Simulation summary

Compound & Symmetry & Method & Result \\
\hline
monoclinic Ag3SbSe3 & P2_1/c & r²SCAN & density of states effective mass for electrons 0.64 mₑ; CB effective density of states at room temperature 1.3e+19 cm⁻³; ΔE to next CB 0.26 eV; mh 1.1 mₑ; effective hole mass for density of states calculations 2.1 mₑ; valence-band effective DOS at room temperature 7.7e+19 cm⁻³ \\
monoclinic LiTl2PaSe4 & P2/m & r2SCAN+rVV10 & E_f -1.1 eV atom⁻¹ \\
tetragonal LaSn2Sb & P4/mmm & r2SCAN+rVV10 & average QTAIM atomic volume of La 22.6 Å3; average QTAIM atomic volume of Sn 28.2 Å3; average QTAIM atomic volume of Sb 31.1 Å3 \\
orthorhombic Sr3Ca3Ag4 & Amm2 & r²SCAN & interband part of Im ε(ω) at a photon energy of 0.5 eV 77; interband part of Im ε(ω) at a photon energy of 0.75 eV 53; interband part of Im ε(ω) at a photon energy of 1 eV 36; interband part of Im ε(ω) at a photon energy of 1.25 eV 23; interband part of Im ε(ω) at a photon energy of 1.5 eV 14; interband part of Im ε(ω) at a photon energy of 2 eV 6.4 \\
hexagonal Y3CuIn5 & P-62m & r²SCAN & per-atom electron population of the occupied In(5p) states 2.3; In 5p-band center vs. EF (occupied states) -2.79 eV \\
orthorhombic BaPdF4 & Fddd & r²SCAN & m*h,∥c 7.6 mₑ; mh* (∥ a) 18 mₑ; b-axis hole mass mh,b 29 mₑ \\
hexagonal Na3BaSi3 & P6_3/m & r²SCAN & E_f -0.2 eV atom⁻¹ \\
NH3SO3 & Pbca & r2SCAN+rVV10 & density of states effective mass for electrons 0.54 mₑ; CB effective density of states at room temperature 9.8e+18 cm⁻³; ΔE to next CB 1.13 eV; mh 28 mₑ; effective hole mass for density of states calculations 30 mₑ; valence-band effective DOS at room temperature 4.2e+21 cm⁻³ \\
Cs2MgSn & Cmcm & HSE & computed Eg (direct) 0.69 eV; computed band gap with SOC 0.70 eV; computed minimum direct band gap with spin-orbit coupling 0.70 eV \\
orthorhombic CsAu2AsS4 & I222 & r2SCAN+rVV10 & average QTAIM atomic volume of Cs 36.9 Å3; average QTAIM atomic volume of Au 28.1 Å3; average QTAIM atomic volume of As 14.5 Å3; average QTAIM atomic volume of S 28.2 Å3 \\
YSc4S6 & Cmcm & r²SCAN & interband part of Im ε(ω) at a photon energy of 0.5 eV 28; interband part of Im ε(ω) at a photon energy of 0.75 eV 12; interband part of Im ε(ω) at a photon energy of 1 eV 6.9; interband part of Im ε(ω) at a photon energy of 1.25 eV 6.2; interband part of Im ε(ω) at a photon energy of 1.5 eV 7.3; interband part of Im ε(ω) at a photon energy of 2 eV 2.3 \\
Be2(BO3)(OH) & Pbca & HSE & computed Eg (direct) 7.78 eV; computed band gap with SOC 7.78 eV \\